When an O atom (bonded to 3 In and 1 Ga; to 2 In, 1 Ga and 1 Zn without the defect; 3.10 Å from the defect) at an O vacancy with one H 4.2 Å away (charge -1; as H on metal; the missing O was bonded to 1 In and 3 Zn; the metals nearest to the vacant site are Ga at 1.5 Å, In at 1.8 Å, Zn at 2.5 Å, Zn at 2.6 Å and Zn at 3.3 Å) in amorphous mixed oxide of indium, gallium and zinc in the atomic proportions 1:1:4 is calculated with LAK on r2SCAN geometries (remark: such values missed their lab check; a learned potential made the glass; metals trap two of the electrons, and in HSE06 such forms are almost never as stable as charge +1), the ¹⁷O quadrupolar coupling constant C_Q is -3.67 MHz.

When (Li, B) co-doped layered hexagonal ZnO with 4.17% Li and 4.17% B on the cation sites, layers held flat (fully relaxed, single Zn44Li2B2O48 SQS) is calculated with r2SCAN+rVV10, the V per cation is 22.08 Å3 and the axial ratio is 1.353.

We ran RPBE on r2SCAN geometries on iridium impurity atoms dissolved in TaSi2 (space group P6222) (chemical potentials bounded by the elemental phases or spontaneous vacancy formation, competing compounds not considered) (remark: not checked against measurements) and found that its activation energy for interstitial diffusion at equilibrium under Ta-rich conditions, referenced to the most stable site is 4.25 eV and its activation energy for interstitial diffusion at equilibrium under Si-rich conditions, referenced to the most stable site is 4.44 eV.

When the reaction HfCpCl3* → Hf(cyclo[CCHCHCHCH])Cl3* + H* on Hf/N-terminated HfN(100) is calculated with r2SCAN+rVV10//rev-vdW-DF2 (remark: the same calculation in rev-vdW-DF2 missed its lab check), the activation barrier relative to the adsorbed reactant is 0.97 eV and the ETS relative to the gas-phase reactant is -3.09 eV.

When a Zn atom (bonded to 3 O; to 4 O without the defect; 1.68 Å from the defect) at an O vacancy with one H 2.1 Å away (charge -1; as H on metal; the missing O was bonded to 2 In and 2 Zn; the metals nearest to the vacant site are Zn at 1.7 Å, In at 2.0 Å, Zn at 2.3 Å, In at 2.6 Å and Zn at 2.6 Å) in amorphous In-Zn oxide (In:Zn = 1:3) is calculated with DFT-r2SCAN (remark: not checked against measurements; a learned potential made the glass; it may ionize in a larger cell; metals trap two of the electrons, and in HSE06 such forms are almost never as stable as charge +1; without the cell's charged background, about 0.2 eV higher per unit of positive charge; with the core hole its sign may differ), the initial-state Zn 1s core-level shift (CLS) from the mean Zn binding energy in the defect-free film is 0.76 eV and the change in the atom's initial-state Zn 1s binding energy on introducing the defect is 0.74 eV.

We ran PBEsol on HSE06 geometries on Cd on Sn's site in rutile SnO2 (space group P42/mnm) (charge +1, spin 3/2, about C1 symmetry, nucleus: O with 2 Sn at 2.12 to 2.13 Å and 1 Cd at 2.31 Å, with the most spin, mean of 2 alike) (remark: another electronic state than HSE06's) and found that its ¹⁷O isotropic hyperfine coupling constant is -6.86 MHz, its electron–nuclear dipolar coupling constant T for ¹⁷O (A∥ = A_iso + 2T) is -8.33 MHz, its eQV_zz/h at the ¹⁷O nucleus is 5.02 MHz and its Voronoi spin population of the atom is 0.464 electrons.

When an O atom (bonded to 2 In and 1 Zn; 2.59 Å from the defect) at interstitial H (charge -1; as a hydroxyl; nearest metals Zn at 2.5 Å, In at 2.6 Å, In at 2.6 Å, Ga at 2.6 Å and In at 2.9 Å) in amorphous mixed oxide of indium, gallium and zinc in the atomic proportions 3:1:1 is calculated with DFT-r2SCAN (remark: such values missed their lab check; a learned potential made the glass; metals trap two of the electrons, and in HSE06 such forms are almost never as stable as charge +1; includes a lasting rearrangement of the glass), the ¹⁷O quadrupolar coupling constant C_Q is 3.48 MHz and the electric-field-gradient (EFG) asymmetry η is 0.69.

When a surface Hf atom (bonded to 4 O and 2 F, and to F of the adsorbate; 1.1 Å below the adsorbate-free surface's top heavy atom) beside reacted hexafluoroacetylacetone (enol) (split into C5HF6O2 (on Hf) and H (on O)) on F-terminated monoclinic HfO2(001) (7.6 bridging F/nm²) (surface coverage 0.95 nm⁻²) is calculated with HSE06 ΔSCF on r2SCAN+rVV10 geometries (remark: its lab check passed, but had no case like this; one of several forms of this termination; the surface is metastable, as it has a lower form; other products may be lower; less sure for a transition metal in a compound), the binding energy offset of the hafnium 4f7/2 photoemission peak from the substrate's own peak is 0.18 eV.

When GaSb (F-43m) with a substitutional oxygen concentration of 1.1×10²¹ cm⁻³ (6.25% of the antimony sublattice) (r2SCAN+rVV10 cell dimensions of the dopant-free crystal, periodic dopants in the neutral charge state, local point group 3m) is calculated with DFT-r2SCAN (remark: another form is close in energy, and other methods may prefer it), the direction-averaged linear strain of the lattice at zero stress is -0.880 % and the relative change in lattice parameter per unit dopant concentration is -8.01 Å3.

When the reaction [Zn(H2O)6]²⁺ + C5H10NO2S⁻ ⇌ [Zn(C5H10NO2S)(H2O)3]⁺ + 3 H2O in aqueous solution (ligand, in any protonation state: L-methioninate) is calculated with ωB97M-V/SMD//B3LYP-D4 with 12 explicit outer waters (remark: this method missed its lab check; the method's mean absolute error on like measurements is 2.5 log units), the log10 of the association constant at 25 °C is 7.8 and the standard Gibbs free energy of reaction at 25 °C is -44.4 kJ/mol.

When Al at the Σ3 (111)[1-10] STGB in bcc W (on W sites, solute coverage 1.44 atoms/nm²) is calculated with PBEsol with spin–orbit coupling + Landauer transport (remark: the same calculation in r2SCAN missed its lab check on pure metals' clean boundaries; the functionals differ widely on the added resistance; may not be converged), the RA_doped − RA_clean is 0.14 fΩ m², the Sharvin-corrected specific resistance is 1.58 fΩ m², the electron reflection coefficient R (mean) is 55.5 % and the Landauer–Büttiker conductance per unit area is 0.3517 ×10¹⁵ S/m².

We ran optB88-vdW on rev-vdW-DF2 geometries on an ordered monolayer of the phosphonic acid C11H23O3P (R-PO(OH)2 → RPO3H* + ½ H2, R = undec-10-enyl) on bare Ni(111) (3.85 molecules per nm², 1 per cell) (remark: not checked against measurements; noisy by about 0.05 eV) and found that its work function of the bare surface is 5.39 eV.